First-principles data

intermetallic CaTi2Ir2 [I4/mmm, No. 139] (under 2.5 GPa) was studied in SevenNet-l3i5 (machine-learned potential), where its lowest optical phonon frequency at Γ (imaginary shown as negative) equals 76.02 cm^-1.
GeSi5 [I-4m2, No. 119] (under 3 GPa) was studied in SCAN0, where its computed electronic band gap equals 1.8 eV.
Cs2OsO2F4 [C2/m, No. 12] (+1.2% uniaxial deformation along [001]) was studied in DD-r2SCANH, where its computed electronic band gap equals 5.6 eV.
Within HSE06, CaScTaPt2 [I-4m2] is found to have a cell volume per atom of 22 Å3/atom.